| compound | space group | theory | density of electronic states g(E) within roughly 0.2 eV on either side of the Fermi level [states/eV per atom] |
|---|---|---|---|
| Ti2Ni3 | Cmcm | BEEF-vdW | 0.759 |